Simulation summary

the gas-phase dissociative electron attachment e⁻ + SiCpMe3 → SiCpMe2⁻ + CH3 | r2SCAN-D4//ωB97X-D3(BJ) (remark: not checked against measurements) | thermochemical threshold energy at 0 K 2.47 eV
HfCl$_{2}$⁻ + I dissociation channel of electron attachment to an isolated HfCl$_{2}$I molecule | ωB97M-V//ωB97X-D3(BJ) (remark: not checked against measurements; includes a large, rough spin-orbit shift) | thermochemical threshold energy at 0 K 2.17 eV
gas-phase ion-pair formation e⁻ + Ir(EtCp)(C2H4)2 → Ir(C2H4)2⁺ + EtCp⁻ + e⁻ | B2GP-PLYP-D3(BJ)//ωB97X-D3(BJ) (remark: not checked against measurements; a ground state's spin is unsure) | thermochemical threshold energy at 0 K 9.80 eV
the gas-phase dissociative electron attachment e⁻ + HfCp(NH2)3 → Hf(NH2)3⁻ + Cp | r2SCAN-D4//ωB97X-D3(BJ) (remark: not checked against measurements) | thermochemical threshold energy at 0 K 4.03 eV
CClBr⁻ + Br dissociation channel of electron attachment to an isolated CClBr$_{2}$ molecule | r2SCAN-D4//ωB97X-D3(BJ) (remark: not checked against measurements) | thermochemical threshold energy at 0 K 0.52 eV
gas-phase reaction e + AlCl2(OSiH3) → AlCl2 + SiH3O⁺ + 2e with rearrangement of the cation | r2SCAN-D4//ωB97X-D3(BJ) (remark: not checked against measurements) | thermochemical threshold energy at 0 K 11.81 eV
ion-pair dissociation of gaseous XeF into Xe⁺ and F⁻ by electron impact | PBE0-D3(BJ)//ωB97X-D3(BJ) (remark: not checked against measurements) | thermochemical threshold energy at 0 K 9.16 eV
the gas-phase dissociative electron attachment e⁻ + AlCl2Br → AlCl2⁻ + Br | PBE0-D3(BJ)//ωB97X-D3(BJ) (remark: not checked against measurements) | thermochemical threshold energy at 0 K 1.92 eV
the gas-phase dissociative electron attachment e⁻ + TiClBr3 → TiClBr2 + Br⁻ | ωB97M-V//ωB97X-D3(BJ) (remark: not checked against measurements; unsure, as CCSD(T) disagrees) | thermochemical threshold energy at 0 K -0.39 eV
gas-phase dissociative ionization e⁻ + SnMe(NH2)2 → Sn(NH2)2⁺ + CH3 + 2 e⁻ | PBE0-D3(BJ)//ωB97X-D3(BJ) (remark: not checked against measurements) | thermochemical threshold energy at 0 K 9.26 eV
the gas-phase dissociative electron attachment e⁻ + InMe(iBu) → In(iBu)⁻ + CH3 | B2GP-PLYP-D3(BJ)//ωB97X-D3(BJ) (remark: not checked against measurements) | thermochemical threshold energy at 0 K 0.85 eV
gas-phase dissociative ionization e⁻ + TaMe → Ta + CH3⁺ + 2 e⁻ | CCSD(T)//ωB97X-D3(BJ) (remark: not checked against measurements; an atom's spin-orbit lowering may be too small) | thermochemical threshold energy at 0 K 12.25 eV
ReH(g) + e⁻ → Re(g) + H⁻(g) | ωB97M-V//ωB97X-D3(BJ) (remark: not checked against measurements) | thermochemical threshold energy at 0 K 1.34 eV
VOCl⁻ + Cl dissociation channel of electron attachment to an isolated VOCl$_{2}$ molecule | ωB97M-V//ωB97X-D3(BJ) (remark: not checked against measurements) | thermochemical threshold energy at 0 K 2.20 eV
the gas-phase dissociative electron attachment e⁻ + TeO2(OH) → TeO(OH)⁻ + O | r2SCAN-D4//ωB97X-D3(BJ) (remark: not checked against measurements) | thermochemical threshold energy at 0 K 1.18 eV
polar dissociation of an isolated LuOCl molecule to LuO⁺ and Cl⁻ by electron impact | PBE0-D3(BJ)//ωB97X-D3(BJ) (remark: not checked against measurements) | thermochemical threshold energy at 0 K 7.72 eV